[r2SCAN+rVV10] AlN:As (wurtzite, 4.17% of anion sites substituted), supercell of Al48N46As2, σ_ij = 0 for all components: mean Bader net atomic charge on aluminum = 2.49 e, mean Bader net atomic charge on nitrogen = -2.50 e, mean Bader net atomic charge on arsenic = -2.32 e
[r2SCAN+rVV10] polar Pca2₁ phase of Hf0.5Zr0.5O2 with 6.25 cat.% Sm and compensating vacancies on 1.56% of O sites, fully relaxed, one Hf15Zr15Sm2O63 SQS, uniform switching through the tetragonal P4_2/nmc structure (remark: not checked against measurements; the tetragonal structure is distorted): ferroelectric switching barrier = 53.1 meV per formula unit, total energy change on polarization reversal with the dopant configuration frozen = 27.2 meV per formula unit, c-axis spontaneous polarization, half the polarization change on switching = 48.4 μC/cm²
[PBE0-D3(BJ)//ωB97X-D3(BJ)] gas-phase dissociative ionization e⁻ + Ir(EtCp)(C2H4)2 → Ir(C2H4)2 + EtCp⁺ + 2 e⁻ (remark: not checked against measurements; a ground state's spin is unsure): thermochemical onset at 0 K = 11.60 eV
[LAK on r2SCAN geometries] low-density amorphous structure of InGaZnO4 at 4.75 grams per cubic centimetre, Ga atom (bonded to 4 O at 1.81 to 1.97 Å), pristine, quenched model 7 (remark: such values missed their lab check; a learned potential made the glass): C_Q(⁷¹Ga) = 47.9 MHz
[DD-r2SCAN + one-dimensional multiphonon theory with HSE06 coupling] diamond cubic silicon, H_i–Ag_Si center, overall spin moment 1 μB when the defect charge is +1, 2 μB when it is 0 (remark: the spin is unsure; from an extrapolated curve; such values missed their lab check badly, and real capture can be far faster): σ_p (direct multiphonon, 300 K, q = 0) = 1.4e-14 cm²
[DFT (r2SCAN)] monoclinic (P21/c) ZrO2 with Al on 6.25% of cation sites and F on 3.12% of anion sites, fully relaxed Zr30Al2O62F2 supercell, one special quasi-random structure (remark: not checked against measurements): short lattice constant of the pseudocubic cell = 5.143 Å, intermediate pseudocubic lattice parameter = 5.167 Å, long-axis lattice parameter of the pseudocubic cell = 5.352 Å
[HSE06+D3(BJ)//r2SCAN+rVV10] a 6-atom Co cluster on bare monoclinic HfO2(-111), lowest form found, unreacted with the surface (remark: the same calculation in r2SCAN+rVV10 missed its lab check; rests on an intact structure that is metastable against reacting with the surface; the program warned about an electronic state; the flat form isn't level): energy released per atom when isolated adatoms aggregate into the cluster (positive if exothermic) = 0.96 eV
[binary-encounter-Bethe (BEB) theory on Hartree-Fock orbitals with an ωB97M-V threshold] gaseous AlH(OMe)2, name: hydridodimethoxoaluminium (remark: not checked against measurements): total electron ionization cross section at 100 eV = 11.3 Å², total electron ionization cross section at 200 eV = 9.19 Å², total electron ionization cross section at 500 eV = 5.51 Å², total electron ionization cross section at 1000 eV = 3.36 Å²
[scalar-relativistic CCSD(T)] isolated neutral Zn–Zr diatomic system, lowest state found, E(AB) − E(A) − E(B) (remark: not checked against measurements): pair potential V(r) at r = 1.5 Å = 17.07 eV, pair potential V(r) at r = 1.6 Å = 11.89 eV, pair potential V(r) at r = 2.2 Å = 1.122 eV, pair potential V(r) at r = 2.4 Å = 0.409 eV, pair potential V(r) at r = 2.6 Å = 0.146 eV
[a collision-limit estimate on PBE0-D3(BJ)] gas-phase reaction GaMe2(acac) → GaMe2 + acac, acac: acetylacetonato (remark: not checked against measurements): log10 of an upper bound on the high-pressure rate constant in s⁻¹ at 200 °C = -28.2, log10 of an upper bound on the high-pressure rate constant in s⁻¹ at 300 °C = -19.7, log10 of an upper bound on the high-pressure rate constant in s⁻¹ at 400 °C = -13.7
[ωB97M-V//ωB97X-D3(BJ)] SnH2(SiH3)⁻(g) → SnH2(g) + SiH3⁻(g) (remark: not checked against measurements): energy change on dissociation at 0 K = 2.45 eV
[r2SCAN with semicore states] amorphous In-Zn-O with In:Zn = 1:1, Zn atom (bonded to 4 O at 1.95 to 2.04 Å) (the lower in coupling of 2 such), pristine, quenched model 1 (remark: such values missed their lab check; a learned potential made the glass): zinc-67 quadrupolar coupling C_Q = 11.2 MHz
[hybrid DFT (HSE06)] amorphous In2O3 containing one interstitial O2 molecule, site: beside a void, species at charge 0: triplet O2, metal bonds: none for one O and In at 2.62 Å for the other, Fermi level: CBM, reference: O2 gas (remark: a learned potential made the glass; not checked against measurements, and a related check on crystals missed; without dispersion; one site in one model): ΔE_f (charge 0) = 1.40 eV, ΔE_f (charge -1) = 1.40 eV, ΔE_f (charge -2) = 0.88 eV
[DFT (PBEsol)] zinc-blende GaAs in F-43m, interstitial Mg, charge +2: isotropic on-site force constant of Mg = 6.8 eV/Å²
[transition-state theory on r2SCAN+rVV10] bare Ru(0001), tetrakis(dimethylamido)hafnium adsorbed on a full inhibitor layer of pivalic acid (bound by tBuCOOH → C5H9O2* + ½ H2; 3.8 per nm²), 1.57 nm² cell, gas at 10 Pa (remark: not checked against measurements; with estimated vibrations): log10 of the equilibrium fractional coverage by the intact molecule at 250 °C, ignoring reactions = -9.5
[r2SCAN+rVV10//rev-vdW-DF2] AlH2(N(CH3)2) adsorbed at the Al/Ni-terminated (110) face of NiAl (remark: the same calculation in rev-vdW-DF2 missed its lab check on binding energies): G_ads (harmonic), 10 Pa, 200 °C = -1.39 eV, G_ads (harmonic), 10 Pa, 300 °C = -1.11 eV, G_ads (harmonic), 10 Pa, 400 °C = -0.83 eV
[rev-vdW-DF2//r2SCAN+rVV10] TiN(100) (clean surface), reaction HBpin → C6H12BO2* + H* (by C-H scission, on the surface's metal atoms; HBpin = pinacolborane), slab cell with a surface area of 1.16 nm² (remark: not checked against measurements): reaction energy with the products still adsorbed and the surface annealed, referenced to the separated reactants = 0.17 eV
[r2SCAN+rVV10] GaEt3 adsorbed on bare α-quartz SiO2(0001), closed by siloxane bridges, associative (non-dissociative) adsorption at 0.70 nm⁻² (remark: not checked against measurements): binding energy to the surface (negative if bound) = -0.64 eV
[HSE06 + Boltzmann transport with a constant relaxation time] LaGeI in No. 164, relaxed using the r2SCAN functional (remark: the same calculation in r2SCAN missed its lab check on Hall coefficients for a constant mean free path; without dispersion, so weakly bound layers or chains may lie too far apart; so anisotropic that a polycrystal's value can lie far from the mean; numerically unsure, as it hardly conducts in one direction): low-field ordinary Hall constant at 295 K for a field applied along the a direction (positive if hole-like) = -1.99 ×10⁻¹⁰ m³/C, R_H (ordinary, B → 0, B ∥ c, T = 295 K, negative if electron-like) = -3.95 ×10⁻¹⁰ m³/C, ordinary Hall coefficient R_0 in the weak-field limit at 295 K, averaged over directions (negative for electron-like carriers) = -2.64 ×10⁻¹⁰ m³/C
[ωB97X-D3(BJ)] gaseous Mo(iPr)F5, name: pentafluoro(isopropyl)molybdenum: Mo–C distance (center to ligand) = 2.138 Å, shortest central atom–ligand distance d(Mo–F) = 1.840 Å, maximum Mo–F distance (central atom to ligand) = 1.856 Å, smallest ∠(C–Mo–F) = 77 degrees, widest C–Mo–F angle = 136 degrees, smallest angle subtended at molybdenum by two bonded fluorine atoms = 80 degrees
[B3LYP-D4/C-PCM] first transition state in the aqueous cleavage of the Ge-H bond of Ge(GeH3)2F-H (a cluster model of germanium) by OH⁻, 3 further explicit waters, etchant at 1 mol/L, associative path; at this point: Ge-O forms and 2 H transfers: Ge–H(leaving group) distance = 1.541 Å, abs(ν_imag) = 815 cm^-1, Ge-O distance (forming bond) = 2.557 Å, angle θ between the incipient bond and the bond to the leaving group (LG) = 79 degrees
[DFT (r2SCAN)] 4H-silicon carbide in No. 186, O_i–N_i center, 4H polytype, charge +1, Cs symmetry, further mode above the host's phonon bands: the only one, largest on a C with 4 Si as neighbours: harmonic vibrational frequency = 997 cm^-1
[PBE0-D3(BJ)] gaseous LaHCl2: permanent dipole moment = 4.15 D, HOMO energy level = -7.22 eV, theoretical HOMO–LUMO gap = 4.90 eV, E_ZPE = 15.7 kJ mol⁻¹, S°(298 K) = 333 J/(mol K), harmonic frequency of the mode with the highest IR intensity = 1386 cm^-1
[B2GP-PLYP-D3(BJ)//ωB97X-D3(BJ)] reaction Ru(OH)2(g) → Ru(OH)(g) + OH(g) (remark: not checked against measurements): BDE at 0 K = 4.00 eV